Calculated properties

r²SCAN gives Ni2In-type MnFeGe (P6_3/mmc, hexagonal) (+1% [1-100] uniaxial strain) (remark: doubtful: the cells may differ in a second way, such as a distortion that only some of them made, so their differences needn't come from the stated change) a smallest first-neighbour distance of manganese of 2.598 Å.